{"compound": "bixbyite In₂O₃", "space_group": "Ia3̄", "system": "Zn(In)–F(O) pair, charge +1, spin 1/2, on the In site with 6 O at a mean 2.19 Å, about C1 symmetry, nucleus: In with 6 O at 2.12 to 2.26 Å, 3.86 Å from the atom with the most spin", "method": "r2SCAN on HSE06 geometries", "remark": "the isotropic part lacks core polarization", "isotropic part of the ¹¹⁵In hyperfine interaction [MHz]": -64.5, "b(¹¹⁵In) (A∥ = a + 2b) [MHz]": -0.53}